Calculated properties

(100)-oriented tetragonal HfO2 film (P42/nmc) sandwiched between short-circuited tantalum-terminated TaN(111) electrodes, 8 cation planes thick, clamped to the polar phase's lattice, pseudocubic indices, fourfold axis in the plane along the polar phase's long axis, rock-salt TaN strained to fit the film, abrupt single-domain model, at the narrower of its two interfaces / r2SCAN+rVV10 (remark: not checked against measurements; an electrode reconstructed; the film reconstructed here) / number of contacts per unit area between film O and electrode Ta atoms: 22.9 per nm² / d_min(O_film–Ta_electrode): 2.07 Å / average contact length d_avg from oxygen in the film to tantalum in the electrode: 2.20 Å / number of contacts per unit area between film Hf and electrode Ta atoms: 28.0 per nm² / d_min(Hf_film–Ta_electrode): 2.88 Å / average contact length d_avg from hafnium in the film to tantalum in the electrode: 3.37 Å
polar Pca2_1 Hf0.5Zr0.5O2(001) slab between the (110) faces of two molybdenum electrodes shorted together, 8 cation planes thick, ordered alloy, bcc Mo strained to fit the film, abrupt single-domain model, polarization counted from cubic fluorite, with Ta in place of the metal of the electrode's first plane at its top interface, polarized away from the top interface, at the interface that the polarization points away from / r2SCAN+rVV10 (remark: not checked against measurements) / number of contacts per unit area between film O and electrode Ta atoms: 20.2 per nm² / d_min(O_film–Ta_electrode): 2.07 Å / average contact length d_avg from oxygen in the film to tantalum in the electrode: 2.19 Å / number of contacts per unit area between film Hf and electrode Ta atoms: 16.4 per nm² / d_min(Hf_film–Ta_electrode): 3.01 Å / average contact length d_avg from hafnium in the film to tantalum in the electrode: 3.59 Å